Simulation summary

the study of a defect in HSE06 (with r²SCAN's lattice and size correction) gives the point defect V_S in LiCuCdGeS₄ [I4̄, no. 82] an EC − ED (HSE06) of 2.17 eV, an acceptor transition level of the defect above the valence band maximum (HSE06) of 2.47 eV and a depth of the deepest anion vacancy level from the nearest band edge (HSE06) of 0.40 eV. the study of a defect in HSE06 (with r²SCAN's lattice and size correction) predicts that the point defect V_O in Nd₂O₃ [R3̄c, no. 167] (remark: 4f levels left out) has an EC − ED (HSE06) of 1.19 eV, an acceptor transition level of the defect above the valence band maximum (HSE06) of 4.96 eV and a depth of the deepest anion vacancy level from the nearest band edge (HSE06) of 2.24 eV.